First-principles data

MgHf2Zr [P4mm, no. 99], Zn substitutional on Mg (Zn_Mg), 1 in every 9 substituted
functional: DFT-PBEsol
substitution energy: -0.14 eV

SrGaAlS4 [P4/nbm], Sn substituting for Al, 1 in 4
functional: r2SCAN+rVV10
substitution energy: 3.74 eV

In3GaNAs3 [P1, no. 1], Pb substitutional on Ga (Pb_Ga), 1 in every 4 substituted
functional: DFT-HSE06
substitution energy: 1.50 eV

Nb2Si3C5 [P3m1, no. 156], B substitutional on C (B_C) (site 3 of 5), 1 in every 20 substituted
functional: rev-vdW-DF2
remark: doubtful: it includes the strain energy of another functional's geometry
substitution energy: 0.85 eV

stannite-type Cu2CdSnS4, Si substitutional on Cu (Si_Cu), 1 in every 8 substituted
functional: DFT-HSE06
remark: doubtful: it includes the strain energy of another functional's geometry
substitution energy: 2.58 eV

ZnInGeAs3 [Cm], Ga substituting for Zn, 1 in 6
functional: optPBE-vdW
remark: doubtful: it includes the strain energy of another functional's geometry
substitution energy: 0.02 eV

Hg2Zn4S3Se3 [P1], Cd substituting for Zn (site 2 of 4), 1 in 8
functional: r2SCAN+D3(BJ)
remark: doubtful: it includes the strain energy of another functional's geometry
substitution energy: 0.24 eV

Na2Pd3O4 [Immm, no. 71], Cu substitutional on Pd (Cu_Pd) (site 2 of 2), 1 in every 12 substituted
functional: DFT-r2SCAN
substitution energy: -0.24 eV

BaYB12 [Fm-3m, no. 225], K substitutional on Ba (K_Ba), 1 in every 4 substituted
functional: PET-OMAD-S (machine-learned potential)
substitution energy: 1.64 eV

Ga7AlSb8 [Amm2], Zn substituting for Ga (site 3 of 4), 1 in 14
functional: r2SCAN+SOC
remark: doubtful: it includes the strain energy of another functional's geometry
substitution energy: 0.28 eV

Cu2CdSiS4 [Pmn21], Te substituting for S (site 2 of 3), 1 in 16
functional: optB86b-vdW
remark: doubtful: it includes the strain energy of another functional's geometry
substitution energy: 1.46 eV

W2SnS4Se2 [P1, no. 1], Te substitutional on S (Te_S) (site 4 of 4), 1 in every 16 substituted
functional: rev-vdW-DF2
remark: doubtful: it includes the strain energy of another functional's geometry
substitution energy: 0.98 eV

cinnabar-type HgSe, Ge substitutional on Se (Ge_Se), 1 in every 12 substituted
functional: HSE06+D3(BJ)
remark: doubtful: it includes the strain energy of another functional's geometry
substitution energy: 2.16 eV

BeCdSn2As4 [I-42m, no. 121], Li substitutional on Be (Li_Be), 1 in every 5 substituted
functional: r2SCAN+D3(BJ)
substitution energy: 0.37 eV

Ru2NiAg [Cmmm], In substituting for Ru, 1 in 18
functional: r2SCAN+SOC
remark: doubtful: it includes the strain energy of another functional's geometry
substitution energy: -1.30 eV

BaMgLa2O5 [Immm, no. 71], Cs substitutional on Ba (Cs_Ba), 1 in every 5 substituted
functional: PET-OMAD-S (machine-learned potential)
substitution energy: 2.71 eV

Fe4Al3B2 [P4/mmm], Pt substituting for Fe (14-fold site), 1 in 16
functional: DFT-PBEsol
substitution energy: -0.04 eV

PtCuAl6 [P4/mmm, no. 123], In substitutional on Al (In_Al) (site 1 of 3), 1 in every 24 substituted
functional: DFT-PBEsol
substitution energy: 0.62 eV

hexagonal Y2O3 [P-3m1, no. 164], Cd substitutional on Y (Cd_Y), 1 in every 18 substituted
functional: r2SCAN+D3(BJ)
substitution energy: 8.61 eV

Sr4Pt3P [Pmm2, no. 25], Na substitutional on Sr (Na_Sr) (next to 4 P and 3 Pt), 1 in every 16 substituted
functional: DFT-HSE06
remark: doubtful: it includes the strain energy of another functional's geometry
substitution energy: 0.97 eV

Ti2MnPd9 [P4/mmm, no. 123], Mg substitutional on Mn (Mg_Mn), 1 in every 4 substituted
functional: DFT-PBEsol
substitution energy: -1.19 eV

Y3Sc2InN6 [C2/m, no. 12], Hf substitutional on Y (Hf_Y) (site 1 of 2), 1 in every 9 substituted
functional: r2SCAN+SOC
substitution energy: -0.54 eV

ZrPtSe2Te2 [P3m1, no. 156], P substitutional on Se (P_Se) (next to 3 Zr), 1 in every 8 substituted
functional: HSE06+D3(BJ)
substitution energy: 1.29 eV

BaCoSO [P2_1/m, no. 11], Na substitutional on Ba (Na_Ba), 1 in every 8 substituted
functional: DFT-r2SCAN
substitution energy: 3.01 eV

Sc5GeTe5 [P-1, no. 2], I substitutional on Te (I_Te) (site 3 of 3), 1 in every 15 substituted
functional: DFT-r2SCAN
substitution energy: 0.46 eV

β-WP2, Ge substitutional on W (Ge_W), 1 in every 12 substituted
functional: DFT-HSE06
substitution energy: 4.14 eV

Sr2Ir4InGe3 [C222, no. 21], As substitutional on Ge (As_Ge) (4-fold site), 1 in every 9 substituted
functional: DFT-PBEsol
substitution energy: 0.18 eV

Ba3Sr3AgZn2 [P31m, no. 157], In substitutional on Zn (In_Zn), 1 in every 6 substituted
functional: DFT-PBEsol
substitution energy: -0.71 eV

MgAg2TiS4 [I-4, no. 82], As substitutional on S (As_S), 1 in every 16 substituted
functional: DFT-HSE06
substitution energy: 2.56 eV

SnPt4S7Se3 [P3m1, no. 156], Bi substitutional on Pt (Bi_Pt) (site 3 of 4), 1 in every 12 substituted
functional: r2SCAN+D3(BJ)
substitution energy: 1.35 eV

ZrMoN2 [Pnma, no. 62], O substitutional on N (O_N) (next to 3 Mo and 3 Zr), 1 in every 16 substituted
functional: TM
remark: doubtful: it includes the strain energy of another functional's geometry
substitution energy: -1.31 eV

chalcopyrite ZnSnAs2 [I-42d, no. 122], P substitutional on As (P_As), 1 in every 16 substituted
functional: PET-OMAD-S (machine-learned potential)
substitution energy: -0.04 eV